Calculated properties

OH-terminated amorphous InGaZnO4 (6.9 OH nm⁻²), Si atom (in Cl5Si2; bonded to 2 Cl and Si, and to O of the surface) of reacted Si2Cl6 (split into Cl5Si2 (on O) and Cl (on Ga)), surface coverage 0.86 nm⁻²
functional: HSE06 ΔSCF on r2SCAN+rVV10 geometries
remark: its lab check passed, but had no case like this; one small patch, and a learned potential made the glass; the surface is metastable, as it has a lower form; other products may be lower
core-level Si 2p3/2 binding energy (from the vacuum level of the adsorbate-free surface, calibrated to one measured line): 107.58 eV

dissociative ionization of gas-phase CF2ClBr by electron impact to give CFClBr⁺ + F + 2e⁻
functional: B2GP-PLYP-D3(BJ)//ωB97X-D3(BJ)
remark: this method's mean absolute error is over its lab check's limit
thermochemical threshold energy at 0 K: 12.82 eV